triclinic C$_7$H$_6$ClNO$_4$S (P$\bar{1}$, No. 2), uniaxial [001] strain of -1% / rVV10 (remark: doubtful: the cell may not be fully relaxed) / strain-induced change in total energy 0.081 meV per atom / longitudinal stress in uniaxial tension (+) or compression (−) -0.161 GPa
inverse perovskite Sc$_3$InN, biaxially strained by +1.2% in the (111) plane / PET-OMAD-S (machine-learned potential) / strain-induced change in total energy 3.667 meV per atom / average in-plane stress (tensile positive) 2.800 GPa
hexagonal BaRh$_3$Sn$_2$ (P6/mmm, No. 191), biaxially strained by -3% in the (11$\bar{2}$0) plane / SevenNet-0 (machine-learned potential) / strain-induced change in total energy 19.41 meV per atom / average in-plane stress (tensile positive) -4.902 GPa
Mg2CdS2Te (Cmc21), +4.5% biaxial strain in the (001) plane, other dimensions held / PBEsol / strain-induced change in total energy 33.63 meV per atom / average in-plane stress (tensile positive) 4.276 GPa
orthorhombic K$_4$Au$_2$PBi (Amm2, No. 38), +2% strain along the [100] axis, no transverse cell relaxation / PET-OMAD-S (machine-learned potential) / strain-induced change in total energy 0.937 meV per atom / longitudinal stress in uniaxial tension (+) or compression (−) 0.410 GPa
orthorhombic In$_2$B$_3$N$_4$As (Imm2, No. 44), biaxially strained by +1.5% in the (001) plane / rev-vdW-DF2 / strain-induced change in total energy 5.216 meV per atom / average in-plane stress (tensile positive) 4.684 GPa
corundum-type Ga$_2$O$_3$, shear strain of +1.5% between the [0001] and [11$\bar{2}$0] directions / GFN1-xTB (tight binding) / strain-induced change in total energy 0.054 meV per atom / shear component of the stress tensor 0.110 GPa
monoclinic La$_4$PdO$_7$ (C2/m, No. 12), uniaxial [100] strain of -3% / PBEsol / strain-induced change in total energy 7.594 meV per atom / longitudinal stress in uniaxial tension (+) or compression (−) -5.327 GPa
monoclinic Mg$_2$Pb$_5$S$_5$Se$_2$ (Cm, No. 8), uniaxial [010] strain of -2% / PBEsol / strain-induced change in total energy 2.072 meV per atom / longitudinal stress in uniaxial tension (+) or compression (−) -1.333 GPa
CuGaSnSe4 (I-4), +1% biaxial strain in the (001) plane / PBEsol / strain-induced change in total energy 0.723 meV per atom / average in-plane stress (tensile positive) 0.526 GPa
hexagonal BaTiSe$_3$ (P6$_3$/mmc, No. 194), uniaxial [0001] strain of -2% / PET-OMAD-S (machine-learned potential) / strain-induced change in total energy 2.686 meV per atom / longitudinal stress in uniaxial tension (+) or compression (−) -1.783 GPa
monoclinic CdHg$_3$Mg$_4$S$_2$Se$_6$ (Cm, No. 8), uniaxial [010] strain of +1% / PET-MAD-S 1.6 (machine-learned potential) / strain-induced change in total energy 0.375 meV per atom / longitudinal stress in uniaxial tension (+) or compression (−) 0.445 GPa
orthorhombic Cs$_3$Na$_6$SbAs$_2$O$_{12}$ (I222, No. 23), shear strain of +1.5% between the [010] and [001] directions / PBEsol / strain-induced change in total energy 0.212 meV per atom / shear component of the stress tensor 0.261 GPa
Ba2IrAu (R3m), -2.4% biaxial strain in the (0001) plane / SevenNet-l3i5 (machine-learned potential) / strain-induced change in total energy 18.97 meV per atom / average in-plane stress (tensile positive) -3.525 GPa
WCu5 (Amm2), -4.5% biaxial strain in the (100) plane / PET-OMat-S (machine-learned potential) / strain-induced change in total energy 62.74 meV per atom / average in-plane stress (tensile positive) -19.83 GPa
orthorhombic Na$_2$SeO$_4$ (Cmcm, No. 63), +1.5% strain along the [010] axis, no transverse cell relaxation / PET-OMat-S (machine-learned potential) / strain-induced change in total energy 0.722 meV per atom / longitudinal stress in uniaxial tension (+) or compression (−) 1.022 GPa
BaRhSi (P213), -3% biaxial strain in the (110) plane, other dimensions held / r²SCAN (remark: doubtful) / strain-induced change in total energy 23.88 meV per atom
orthorhombic W$_2$RuCo$_5$ (Amm2, No. 38), uniaxial [010] strain of -3% / PET-OMat-S (machine-learned potential) / strain-induced change in total energy 14.52 meV per atom / longitudinal stress in uniaxial tension (+) or compression (−) -13.27 GPa
monoclinic Pb$_5$HgSe$_6$ (C2/m, No. 12), biaxially strained by -0.75% in the (001) plane / GFN1-xTB (tight binding) / strain-induced change in total energy 0.811 meV per atom / average in-plane stress (tensile positive) -0.665 GPa
omega-phase Ti, uniaxial [0001] strain of -0.5% / PET-OMat-S (machine-learned potential) / strain-induced change in total energy 0.324 meV per atom / longitudinal stress in uniaxial tension (+) or compression (−) -1.246 GPa
rhombohedral Hg$_4$ZnSeTe$_4$ (R3m, No. 160), uniaxial [0001] strain of -0.5% / Stillinger-Weber (force field) / strain-induced change in total energy 0.123 meV per atom / longitudinal stress in uniaxial tension (+) or compression (−) -0.251 GPa
orthorhombic SrMoO$_3$, shear strain of +4.5% between the [100] and [001] directions / PET-OMat-S (machine-learned potential) / strain-induced change in total energy 3.023 meV per atom / shear component of the stress tensor 1.798 GPa
orthorhombic Ga$_2$BPAs$_2$ (Imm2, No. 44), +3% (001) biaxial strain, out-of-plane dimension fixed / PET-OMat-S (machine-learned potential) / strain-induced change in total energy 19.23 meV per atom / average in-plane stress (tensile positive) 4.944 GPa
CoAl2SO8 (Cmmm), -1.6% biaxial strain in the (001) plane / PBEsol (remark: doubtful: two programs disagree under PBEsol) / strain-induced change in total energy 6.322 meV per atom
rhombohedral Ti$_8$SiC$_3$ (R$\bar{3}$m, No. 166), +2.4% (10$\bar{1}$0) biaxial strain, out-of-plane dimension fixed / PET-OMat-S (machine-learned potential) / strain-induced change in total energy 9.811 meV per atom / average in-plane stress (tensile positive) 4.326 GPa
orthorhombic SrAg$_2$SnS$_4$ (I222, No. 23), uniaxial [010] strain of -1.6% / PBEsol / strain-induced change in total energy 0.587 meV per atom / longitudinal stress in uniaxial tension (+) or compression (−) -0.470 GPa
trigonal Fe$_3$Co$_2$ (P$\bar{3}$m1, No. 164), biaxially strained by -3% in the (0001) plane / PET-OMat-S (machine-learned potential) / strain-induced change in total energy 20.79 meV per atom / average in-plane stress (tensile positive) -8.685 GPa
monoclinic In$_3$GaSe$_3$S (Cm, No. 8), +2% (100) biaxial strain, out-of-plane dimension fixed / rev-vdW-DF2 / strain-induced change in total energy 5.768 meV per atom / average in-plane stress (tensile positive) 1.648 GPa
wurtzite ZnPo, biaxially strained by +2% in the (0001) plane / SG4 / strain-induced change in total energy 5.565 meV per atom / average in-plane stress (tensile positive) 1.505 GPa
monoclinic Ta4MoRuC2N4 (Cm), +1% biaxial strain in the (001) plane / MACE-MPA-0 (machine-learned potential) (remark: doubtful: it relaxed to a cell whose proportions differ from the given one's by over 8%) / strain-induced change in total energy 1.480 meV per atom / average in-plane stress (tensile positive) 2.043 GPa
trigonal Ta$_2$W$_9$Mo (P$\bar{3}$m1, No. 164), biaxially strained by -0.8% in the (11$\bar{2}$0) plane / PET-OMAD-S (machine-learned potential) / strain-induced change in total energy 2.674 meV per atom / average in-plane stress (tensile positive) -3.442 GPa
cubic Li$_3$SeH (Pm$\bar{3}$m, No. 221), +1% (111) biaxial strain, out-of-plane dimension fixed / LDA / strain-induced change in total energy 0.800 meV per atom / average in-plane stress (tensile positive) 1.165 GPa